DFT results

Calculations on the N-terminated rock-salt TaN(111) / CsCl-type RuAl(110) junction (listed from the bottom up, matched at 12:8 surface cells, strained by up to 2.2%, each crystal's close-packed rows turned from the last one's by 8°) with DFT-r2SCAN (remark: an idealized interface; a layer is distorted or partly rebuilt) yield a sum of net atomic Bader charges in the bottom TaN per unit area of 3.5 e/nm² and a net Bader charge per area of the upper RuAl of -3.5 e/nm².